Calculated properties

Task: estimate the RPBE//rev-vdW-DF2 result for the reaction RhCl(PF3)2(g) + 1/2 H2O2(g) → Rh(s) + 2 PF3(g) + 1/2 O2(g) + HCl(g) (remark: this method missed its lab check, putting depositions too far uphill).
Answer: electronic reaction energy 0.70 eV, reaction free energy with each gas at 1 bar (200 °C) -0.84 eV, reaction free energy with each gas at 1 bar (300 °C) -1.12 eV and reaction free energy with each gas at 1 bar (400 °C) -1.39 eV

Task: estimate the ωB97M-V//ωB97X-D3(BJ) result for the gas-phase ion-pair formation e⁻ + CuCl → Cu⁺ + Cl⁻ + e⁻ (remark: not checked against measurements).
Answer: thermochemical threshold energy at 0 K 7.91 eV

Task: estimate the RPBE//r²SCAN+rVV10 result for the reaction HfH3* + Cl* → Hf vacancy + HfH3Cl(g) at a top Hf atom (originally bonded to 4 O and 3 Cl) on chlorinated m-HfO2(-111) with 9.2 Cl/nm² (1.31 nm² cell) (remark: not checked against measurements; includes the strain of a crowded layer; may include a rearrangement of the surface).
Answer: desorption energy of the etch product 3.56 eV

Task: estimate the CCSD(T)//ωB97X-D3(BJ) result for ion-pair production in the gas phase (e + CoF2(NH2) → CoF(NH2)⁺ + F⁻ + e) (remark: not checked against measurements; a ground state's spin is unsure).
Answer: thermochemical threshold energy at 0 K 9.52 eV

Q: What does harmonic transition-state theory on RPBE//rev-vdW-DF2 give for the surface reaction AlBrCl* → AlBr* + Cl* on the Al-terminated γ-TiAl(110) surface?
A: The log10 of the forward rate constant in s⁻¹ (200 °C) is 9.2, the log10 of the forward rate constant in s⁻¹ (300 °C) is 9.8, the log10 of the forward rate constant in s⁻¹ (400 °C) is 10.2 and the log10 of the backward rate constant in s⁻¹ (300 °C, per site at unit coverages) is 11.6.

Task: estimate the DD-PBE0 on HSE06 geometries result for Al-site P in aluminum nitride (AlN) (charge -3, spin 1/2, about C1 symmetry, nucleus: Al with 4 N at 1.82 to 1.89 Å, 3.13 Å from the atom with the most spin) (remark: this charge is never the stable one; the isotropic part lacks core polarization).
Answer: isotropic ²⁷Al hyperfine coupling a 41.9 MHz and axial ²⁷Al hyperfine coupling b (A∥ = a + 2b) 2.60 MHz

Task: estimate the a collision-limit estimate on ωB97M-V//PBE0-D3(BJ) result for the gas-phase reaction GeCl3(OMe) → GeCl2(OMe) + Cl (remark: not checked against measurements).
Answer: log10 of an upper bound on the high-pressure rate constant in s⁻¹ (200 °C) -24.1, log10 of an upper bound on the high-pressure rate constant in s⁻¹ (300 °C) -16.8 and log10 of an upper bound on the high-pressure rate constant in s⁻¹ (400 °C) -11.8

Task: estimate the PBEsol on HSE06 geometries result for Zn on the Ga site in IGZO (InGaZnO4) (P2/m, monoclinic) (Ga and Zn ordered in rows, charge 0, spin 1/2, about Cs symmetry, nucleus: Zn with 4 O at 1.94 to 1.98 Å, part of the defect, 2.52 Å from the atom with the most spin).
Answer: quadrupole coupling eQVzz/h of ⁶⁷Zn 8.20 MHz and net spin on the atom (in its Voronoi cell) 0.033 electrons

Task: estimate the ωB97X-D3(BJ) result for the gas-phase silylation Ni(CH2CHCH2)Cp + SiH4 → Ni(SiH3)Cp + CH3CHCH2.
Answer: activation entropy at 298 K and 1 bar (from separated reactants, singlet path) -133.1 J/(mol K) and zero-point contribution to the activation enthalpy (from separated reactants, singlet path) 3.4 kJ/mol

Q: What does DFT (r2SCAN) give for diffusion of the In_Ti-V_Ti complex in C54 titanium disilicide (path: the lowest for long-range travel along one line) (remark: not checked against measurements)?
A: The migration barrier is 4.08 eV.

Task: estimate the DFT-PBEsol result for the band of the symmetric C-H stretch of CH3 bonded to Si (one mode per cell) at the reacting site before the step Cl* + SiMe3* → SiMe3Cl (earlier: SiMe3Cl dissociates at its bond to Cl) on bare Ru(0001) (1.0 nm² cell) (remark: such values missed their lab check in r2SCAN+rVV10).
Answer: harmonic wavenumber 2934 cm-1

Q: What does RPBE on r²SCAN geometries give for Nb-site Al in Nb4N3 (I4/mmm, tetragonal) (the lowest of the inequivalent sites, rich limits set by the pure elements or spontaneous vacancies, ignoring other compounds) (remark: not checked against measurements)?
A: The solution energy (Nb-rich, Al from bulk Al) is 0.76 eV and the solution energy (N-rich, Al from bulk Al) is -0.61 eV.

Q: What does LAK with a full core hole on r²SCAN geometries give for an O atom (of a hydroxyl; neighbours Ga at 1.91 Å (which has 4 O), Zn at 2.00 Å (4 O); H at 0.968 Å; 0.97 Å from the defect) at interstitial H (charge +1; as a hydroxyl; nearest metals Ga at 2.4 Å, Zn at 2.5 Å, Ga at 3.2 Å, In at 3.3 Å and In at 3.6 Å) in amorphous In-Ga-Zn oxide (In:Ga:Zn = 1:1:2) (1 eV broadening, energy scale calibrated to ZnO's measured peak) (remark: such values missed their lab check; a learned potential made the glass)?
A: The onset of the O K-edge absorption (where the cross-section reaches 0.25 Mb) is 533.58 eV, the centroid of the O K-edge absorption (over 528 to 548 eV) is 539.10 eV and the peak energy of the O K-edge absorption (the only peak) is 536.1 eV.

Task: estimate the harmonic transition-state theory on rev-vdW-DF2 result for CH3N(CH)CH* dissociation into CH3NCH* and CH* on Ir(111) (remark: this method missed its lab check on barriers).
Answer: log10 of the forward rate constant in s⁻¹ (200 °C) 4.2, log10 of the forward rate constant in s⁻¹ (300 °C) 5.7, log10 of the forward rate constant in s⁻¹ (400 °C) 6.8 and log10 of the backward rate constant in s⁻¹ (300 °C, per site at unit coverages) -0.2

Task: estimate the r²SCAN + transition-state theory with r²SCAN vibrations result for NiSi2 (Fm-3m) (0.2 at.% excess Ni) (remark: this method missed its lab check on diffusion in compounds; which defect holds an off-stoichiometry is unsure; leaves out a mechanism that could be faster).
Answer: Arrhenius activation energy at 300 °C of the net-transport (not tracer) diffusivity of whole formula units 1.88 eV, log10 of the net-transport (not tracer) diffusivity of whole formula units in cm²/s at 100 °C -30.8, log10 of the net-transport (not tracer) diffusivity of whole formula units in cm²/s at 300 °C -21.9, log10 of the net-transport (not tracer) diffusivity of whole formula units in cm²/s at 400 °C -19.4, prefactor of the net-transport (not tracer) diffusivity of whole formula units 4e-06 cm²/s and activation volume of the net-transport (not tracer) diffusivity of whole formula units 0.94 atomic volumes

Task: estimate the HSE06 on r²SCAN+rVV10 geometries result for Hf0.5Zr0.5O2 in the monoclinic P21/c phase, Nb substituting on 12.5% of cation sites and N on 6.25% of anion sites (stress-free, one quasi-random Hf14Zr14Nb4O60N4 cell) (remark: not checked against measurements).
Answer: highest filled level relative to the polar Pca21 phase's (aligned at the anions) -0.12 eV and lowest empty level relative to the polar Pca21 phase's (aligned at the anions) 0.05 eV

Task: estimate the DFT (r2SCAN) result for an O vacancy in amorphous In-Ga-Zn oxide (In:Ga:Zn = 2:1:3) (mean over O sites bonded to 1 In + 1 Ga + 1 Zn) (remark: a learned potential made the glass; not checked against measurements).
Answer: energy relative to the average O site (charge +2) 0.17 eV

Q: What does ωB97X-D3(BJ) give for gaseous TeF2 (name: tellurium difluoride)?
A: The zero-point energy is 0.094 eV.

Task: estimate the PBE0-D3(BJ) result for the gas-phase reaction SiH3(NiPr2) → SiH3(NHiPr) + propene.
Answer: magnitude of the transition state's imaginary frequency 1250 cm-1, C-H distance in the transition state (breaking bond) 1.666 Å, N-C distance in the transition state (breaking bond) 1.687 Å and N-H distance in the transition state (forming bond) 1.152 Å

Q: What does r²SCAN on r²SCAN+rVV10 geometries give for a surface Si atom (bonded to 4 Ni and Si, and to C of the adsorbate; 0.2 Å above the adsorbate-free surface's top heavy atom) beside reacted AlMe2Cl (split into CH3AlCl (on Ni and Si) and CH3 (on Si)) on pristine NiSi(010) in the Pnma setting with b as the smallest lattice parameter (coverage 0.89 per nm²) (remark: the thin slab distorts; the surface is metastable, as it has a lower form; other products may be lower)?
A: The Bader charge of Si (ground state) is 0.96 e and the Bader charge of Si (with the core hole, counting its charge) is 0.03 e.

Q: What does HSE06-D3(BJ)//r²SCAN+rVV10 give for the reaction [CH3O3S]* + MoO2Cl2 → Cl* + [CH3O3S]MoO2Cl at a full inhibitor layer of methanesulfonic acid (bound by MeSO3H + OH* → CH3SO3* + H2O; 3.4 per nm²) on a-SiO2 with an OH site density of 4.1 sites/nm² (1.45 nm² cell) (remark: not checked against measurements; an unconfirmed saddle; one patch of a glass that a learned potential made; the slab has a lower form)?
A: The transition-state energy (relative to the separated reactants) is 0.91 eV and the activation barrier (from the adsorbed state) is 1.62 eV.

Task: estimate the DD-RSH-CAM result for Ge-site Ta in zinc-blende GeSi.
Answer: zero phonon line (electron capture at charge 0) 0.51 eV

Q: What does DD-PBE0 give for O_i in a-In-Ga-Zn-O (In:Ga:Zn = 3:1:1) (at a site where it rests at charge 0 as a peroxide ion, with O bonded to In at 2.23 Å, In at 2.26 Å, and O bonded to In at 2.08 Å, Ga at 2.14 Å) (remark: a learned potential made the glass; not checked against measurements, and a related check on crystals missed; a single hole may be bound too weakly; one site in one model)?
A: The transition level below conduction band (0/-1) is 0.02 eV, the transition level below conduction band (-1/-2) is 1.10 eV, the transition level above valence band (0/-1) is 3.15 eV and the transition level above valence band (-1/-2) is 2.07 eV.

Task: estimate the transition-state theory on HSE06-D3(BJ)//r²SCAN+rVV10 result for tetrakis(dimethylamido)hafnium adsorbed on 4H-SiC(0001), with one H on each top Si atom (0.98 nm² cell, gas at 10 Pa) (remark: not checked against measurements; on the hexagonally stacked one of this polytype's two terraces).
Answer: log10 of the equilibrium fractional coverage by the intact molecule, ignoring reactions (250 °C) -8.3